Calculated properties

Ca4S3 in #166 was studied in HSEsol, where its DOS within ~0.2 eV of E_F equals 0.105 states/eV per atom.